Simulation summary

crystal; space group; functional; remark; energy of mixing ΔE_mix (reference states: CaZrN2 and SrZrN2, both in space group Imma) [meV per atom]
ordered Sr0.25Ca0.75ZrN2; C2/m, No. 12; MACE-MPA-0 (machine-learned potential); doubtful: the cell and its end members may not have kept one structure; 28.28